DFT-r2SCAN run on MoTi2Si6 (C222, #21) finished: plasma energy ħω_p = 3.65 eV, r.m.s. Fermi speed = 5.10 ×10⁵ m/s, resistivity–mean free path product (ρλ) = 21.5 ×10⁻¹⁶ Ω m², ħω_p,min = 3.49 eV, maximum plasma frequency = 3.86 eV, ρ_0λ along the best axis = 19.8 ×10⁻¹⁶ Ω m²
DFT-r2SCAN run on Pt7YSi2 (I4/mmm, #139) finished: plasma energy ħω_p = 4.39 eV, r.m.s. Fermi speed = 6.70 ×10⁵ m/s, resistivity–mean free path product (ρλ) = 18.4 ×10⁻¹⁶ Ω m², ħω_p,min = 3.81 eV, maximum plasma frequency = 4.65 eV, ρ_0λ along the best axis = 16.6 ×10⁻¹⁶ Ω m²
DFT-r2SCAN run on Ga2RuMg8 (C2/m, #12) finished: plasma energy ħω_p = 4.32 eV, r.m.s. Fermi speed = 5.98 ×10⁵ m/s, resistivity–mean free path product (ρλ) = 16.9 ×10⁻¹⁶ Ω m², ħω_p,min = 3.95 eV, maximum plasma frequency = 4.54 eV, ρ_0λ along the best axis = 15.1 ×10⁻¹⁶ Ω m²
r²SCAN+rVV10 run on Sc4SnSbTe2 (P2/m) finished: plasma energy ħω_p = 3.42 eV, r.m.s. Fermi speed = 6.16 ×10⁵ m/s, resistivity–mean free path product (ρλ) = 26.1 ×10⁻¹⁶ Ω m², ħω_p,min = 3.34 eV, maximum plasma frequency = 3.48 eV, ρ_0λ along the best axis = 25.4 ×10⁻¹⁶ Ω m²
DFT-r2SCAN run on MoWLa2C3 (Cm, #8) finished: plasma energy ħω_p = 2.90 eV, r.m.s. Fermi speed = 4.21 ×10⁵ m/s, resistivity–mean free path product (ρλ) = 25.7 ×10⁻¹⁶ Ω m², ħω_p,min = 2.34 eV, maximum plasma frequency = 3.39 eV, ρ_0λ along the best axis = 20.6 ×10⁻¹⁶ Ω m²
DFT-r2SCAN run on Ga2Ir (Pnma, #62) finished: plasma energy ħω_p = 4.64 eV, r.m.s. Fermi speed = 8.04 ×10⁵ m/s, resistivity–mean free path product (ρλ) = 19.2 ×10⁻¹⁶ Ω m², ħω_p,min = 3.15 eV, maximum plasma frequency = 6.62 eV, ρ_0λ along the best axis = 9.72 ×10⁻¹⁶ Ω m²
DFT-r2SCAN run on Pt5Ni (P-62m, #189) finished: plasma energy ħω_p = 5.45 eV, r.m.s. Fermi speed = 3.97 ×10⁵ m/s, resistivity–mean free path product (ρλ) = 7.71 ×10⁻¹⁶ Ω m², ħω_p,min = 4.61 eV, maximum plasma frequency = 5.82 eV, ρ_0λ along the best axis = 7.03 ×10⁻¹⁶ Ω m²
DFT-r2SCAN run on AuMg2Sc (F-43m, #216) finished: plasma energy ħω_p = 3.31 eV, r.m.s. Fermi speed = 4.40 ×10⁵ m/s, resistivity–mean free path product (ρλ) = 21.6 ×10⁻¹⁶ Ω m²